Simulation summary

At the r2SCAN+rVV10 level, a surface O atom (bonded to 2 Zn, and to Zn of the adsorbate; 0.2 Å above the adsorbate-free surface's top heavy atom) beside the adsorbed product of the step O-ZnEt* + H2O → O-Zn(OH)* + C2H6 (earlier: ZnEt2 binds at O-H and loses Et as C2H6) on hydroxylated wurtzite ZnO(0001) surface with 5.6 OH per nm² in bridge sites (adsorbed at an areal density of 0.92/nm²) (remark: the slab has an unscreened polarization field; the product may have lower forms) shows a min. O-Zn bond distance of 2.03 Å, a length of the longest oxygen–zinc bond of 2.04 Å and an O–Zn(ads) bond length of 1.85 Å.